Calculated properties

## pristine Rh(111), surface Rh atom (bonded to 9 Rh, and to Pt of the adsorbate; level with the adsorbate-free surface's top heavy atom; one of 2 alike) beside intact adsorbed Pt(MeCp)Me3, coverage = 1.01/nm2
r2SCAN+rVV10 results
remark: partly dissociated, with a bond stretched by over 18%
shortest bond length Rh-Rh: 2.65 Å
longest bond length Rh-Rh: 2.72 Å
bond length Rh-Pt (to the adsorbate): 2.86 Å